{"compound": "Rb2SrCaAsP", "space_group": "Pm", "system": "-1.5% uniaxial strain along [100]", "method": "DFT (PBEsol)", "electron band mass [mₑ]": 0.24}
{"compound": "AgZnAlSe3", "space_group": "Cc", "method": "PET-OMAD-S (machine-learned potential)", "GH [GPa]": 20.92, "Young's modulus (Voigt–Reuss–Hill average) [GPa]": 56.15, "maximum phonon frequency at Γ (simulation cell) [cm-1]": 369.5, "ΔE relative to the Cm ordered structure (71% unlike pairs) [meV atom⁻¹]": -1.058, "VRH Poisson's ratio": 0.342, "polycrystalline longitudinal elastic wave velocity vl [km s⁻¹]": 4.119}
{"compound": "orthorhombic Ag₆Ti₂HfMg₃", "space_group": "Cmmm", "method": "DFT (PBEsol)", "average volume per atom [Å3/atom]": 17.5}
{"compound": "hexagonal AlPd₂Zr", "space_group": "P6₃/mmc", "method": "AM05", "density of electronic states g(E) within roughly 0.2 eV on either side of the Fermi level [states/eV per atom]": 0.648}
{"compound": "monoclinic Hg₅PbSe₆", "space_group": "C2/m", "method": "BEEF-vdW", "enthalpy of formation [eV/atom]": -0.08}
{"compound": "Ni3AuAl2", "space_group": "P6/mmm", "method": "PET-OMat-S (machine-learned potential)", "lowest zone-center optical phonon frequency (negative if imaginary) [cm-1]": -25.75}
{"compound": "monoclinic SnNi₆Fe₅", "space_group": "C2/m", "method": "HSE06 hybrid DFT", "density of electronic states g(E) within roughly 0.4 eV on either side of the Fermi level [states/eV per atom]": 0.283, "spin polarization near EF [%]": -21.22, "largest atomic spin magnetic moment [μB]": 3.388}
{"compound": "monoclinic Sb₇PS₁₂", "space_group": "Pm", "method": "rev-vdW-DF2", "computed smallest valence-to-conduction band gap at the same k-point [eV]": 0.859}
{"compound": "cubic Ga₂Ti₆S", "space_group": "Fm-3m", "method": "HSE06 hybrid DFT", "GH [GPa]": 60.62, "Young's modulus (Voigt–Reuss–Hill average) [GPa]": 157.0, "single-crystal elastic constant C11 [GPa]": 193.1, "single-crystal elastic constant C12 [GPa]": 94.51, "single-crystal elastic constant C44 [GPa]": 69.58, "VRH Poisson's ratio": 0.295}
{"compound": "orthorhombic copper(I) dicyanamide", "space_group": "Cmcm", "system": "uniaxial strain ε = -1% along [001]", "method": "r²SCAN+D3(BJ)", "remark": "doubtful: it relaxed to a cell whose proportions differ from the given one's by over 8%", "average volume per atom [Å3/atom]": 12.7}
{"compound": "tetragonal AlGa₂MgCa", "space_group": "I-4m2", "method": "MACE-MPA-0 (machine-learned potential)", "GH [GPa]": 28.92, "Young's modulus (Voigt–Reuss–Hill average) [GPa]": 72.48, "single-crystal elastic constant C11 [GPa]": 79.99, "single-crystal elastic constant C12 [GPa]": 30.99, "single-crystal elastic constant C13 [GPa]": 31.80, "single-crystal elastic constant C33 [GPa]": 92.29}
{"compound": "hexagonal Ta₂Sr₃O₃S₄", "space_group": "P6₃", "method": "optB86b-vdW", "computed E_gap [eV]": 0.00}